compound; space group; functional; remark; energy of mixing from BePbAs2 and BePbP2 in the R3m structure [meV/atom]
BePbAsP; R3m; PBEsol; doubtful: the cell and its end members may not have kept one structure; 22.21